{"formula": "YLiB12", "sg": "Fm-3m", "xc": "r²SCAN", "magnetization M [μ_B/atom]": 0.00}
{"formula": "Zr6C3O2", "sg": "C2/m", "xc": "r²SCAN", "magnetization M [μ_B/atom]": 0.00}
{"formula": "IrSr3", "sg": "Pnma", "xc": "rev-vdW-DF2", "magnetization M [μ_B/atom]": 0.00}
{"formula": "Ge3Ir2Te3", "sg": "R-3", "xc": "r²SCAN", "magnetization M [μ_B/atom]": 0.00}
{"formula": "Sn3Co3Li4Sb2O16", "sg": "Cm", "xc": "r2SCAN+U+rVV10", "magnetization M [μ_B/atom]": 0.00}
{"formula": "TcSc2Ge2", "sg": "C2/m", "xc": "r²SCAN", "magnetization M [μ_B/atom]": 0.00}
{"formula": "Hf2Te", "sg": "P63/mmc", "xc": "r²SCAN", "magnetization M [μ_B/atom]": 0.00}
{"formula": "Ho2C2Te", "sg": "C2/m", "xc": "r²SCAN", "remark": "4f moments left out", "magnetization M [μ_B/atom]": 0.00}
{"formula": "Na3PO4", "sg": "Pmn21", "xc": "r2SCAN+rVV10", "magnetization M [μ_B/atom]": 0.00}
{"formula": "Hg2AgBS4", "sg": "Pmn21", "xc": "r²SCAN", "magnetization M [μ_B/atom]": 0.00}
{"formula": "Mg3Ge9B36C", "sg": "R3m", "xc": "HSEsol", "magnetization M [μ_B/atom]": 0.00}
{"formula": "Fe3CrB2", "sg": "Fmm2", "xc": "revTPSS", "magnetization M [μ_B/atom]": 0.00}
{"formula": "PdMnBi2O6", "sg": "C2/c", "xc": "r2SCAN+U", "remark": "the magnetic order is undecided", "magnetization M [μ_B/atom]": 0.50}
{"formula": "ZnAlON", "sg": "Pmc21", "xc": "r2SCAN+rVV10", "magnetization M [μ_B/atom]": 0.00}
{"formula": "Sr4Pd5As3", "sg": "P-6m2", "xc": "r²SCAN", "magnetization M [μ_B/atom]": 0.00}
{"formula": "Ni2Sc7Te2", "sg": "Imm2", "xc": "r2SCAN+rVV10", "remark": "the magnetic order is undecided", "magnetization M [μ_B/atom]": 0.06}
{"formula": "Ir4Ru", "sg": "I4/m", "xc": "r²SCAN", "magnetization M [μ_B/atom]": 0.00}
{"formula": "SrAs2O6", "sg": "P63/mcm", "xc": "HSE06", "magnetization M [μ_B/atom]": 0.00}
{"formula": "ZnCu2SiSeS3", "sg": "P1", "xc": "HSE06", "magnetization M [μ_B/atom]": 0.00}
{"formula": "TaAs6O12", "sg": "R-3", "xc": "r²SCAN", "magnetization M [μ_B/atom]": 0.00}
{"formula": "Ti3Ni3Li4Sb2O16", "sg": "C2/m", "xc": "r2SCAN+U", "magnetization M [μ_B/atom]": 0.00}
{"formula": "GaCsS2-mC16", "sg": "C2/c", "xc": "HSE06", "magnetization M [μ_B/atom]": 0.00}
{"formula": "V8O", "sg": "I4/mmm", "xc": "r²SCAN", "magnetization M [μ_B/atom]": 0.00}
{"formula": "Ba10Ge7O3", "sg": "P-6m2", "xc": "r2SCAN+rVV10", "magnetization M [μ_B/atom]": 0.00}
{"formula": "TaHfSe4", "sg": "P3m1", "xc": "r²SCAN", "remark": "the magnetic order is undecided", "magnetization M [μ_B/atom]": 0.13}
{"formula": "Ag3Ti", "sg": "P4/nmm", "xc": "r²SCAN", "magnetization M [μ_B/atom]": 0.00}
{"formula": "Mg2GeO4", "sg": "Cmc21", "xc": "r2SCAN0", "magnetization M [μ_B/atom]": 0.00}
{"formula": "K2CN2", "sg": "C2/m", "xc": "optB86b-vdW", "magnetization M [μ_B/atom]": 0.00}
{"formula": "ZnCaSr", "sg": "P4/nmm", "xc": "r²SCAN", "magnetization M [μ_B/atom]": 0.00}
{"formula": "CuPdO2", "sg": "Pmna", "xc": "r²SCAN", "magnetization M [μ_B/atom]": 0.00}
{"formula": "MgGe2Sb2", "sg": "Cmcm", "xc": "r2SCAN+rVV10", "magnetization M [μ_B/atom]": 0.00}
{"formula": "CuSbS", "sg": "Pnma", "xc": "r²SCAN", "magnetization M [μ_B/atom]": 0.00}